Calculated properties

Cl trapped at a vacancy of Ta in TaC (Fm$\bar{3}$m) was studied in r2SCAN (remark: not checked against measurements; the small cell strains the interstitial, raising its energy), where its common logarithm of the vacancy content per matrix atom that puts half of the Cl in Cl–vacancy complexes at 100 °C equals -60.0, its common logarithm of the vacancy content per matrix atom that puts half of the Cl in Cl–vacancy complexes at 400 °C equals -33.6 and its common logarithm of the vacancy content per matrix atom that puts half of the Cl in Cl–vacancy complexes at 800 °C equals -21.3. Cl trapped at a vacancy of Ti in TiN (Fm$\bar{3}$m) was studied in RPBE on rescaled r2SCAN geometries (remark: not checked against measurements; the small cell strains the interstitial, raising its energy), where its common logarithm of the vacancy content per matrix atom that puts half of the Cl in Cl–vacancy complexes at 100 °C equals -29.9, its common logarithm of the vacancy content per matrix atom that puts half of the Cl in Cl–vacancy complexes at 400 °C equals -16.6 and its common logarithm of the vacancy content per matrix atom that puts half of the Cl in Cl–vacancy complexes at 800 °C equals -10.3.